Computed values

Task: estimate the TASK result for Si on C's site near the interface of nitrided SiO2 on the polar faces of 4H-SiC (3.1 Å into the 4H-SiC from interface 2, the C face, (000-1), of 4H-SiC against nitrided SiO2, at a site bonded to 4 Si) (remark: one site in one model; includes a wider rearrangement of the stack; not converged with the cell's size; the same calculation in HSE06 missed its lab check).
Answer: transition level above valence band of 4H-SiC (+4/+1) 0.07 eV